Computed values

| Formula | Symmetry | Theory | Result |
|---|---|---|---|
| trigonal YAlIrO$_{6}$ | P-31c | r²SCAN | mean net atomic charge of Y from Bader analysis 2.35 e; mean net atomic charge of Al from Bader analysis 2.59 e; mean net atomic charge of Ir from Bader analysis 2.30 e; mean net atomic charge of O from Bader analysis -1.20 e |
| monoclinic Ca$_{4}$MgGa | C2/c | r²SCAN | interband ε$_{2}$ at 0.5 eV 75; interband ε$_{2}$ at 0.75 eV 50; interband ε$_{2}$ at 1 eV 29; interband ε$_{2}$ at 1.25 eV 17; interband ε$_{2}$ at 1.5 eV 11; interband ε$_{2}$ at 2 eV 6.5 |